DFT results

formula; space group; functional; remark; E_mix (ref. MnRhSb and MnAuSb, both F-43m) [meV atom⁻¹]
tetragonal Mn2RhAuSb2; P-4m2, tetragonal; LDA; doubtful: it includes the strain energy of another functional's geometry; -41.85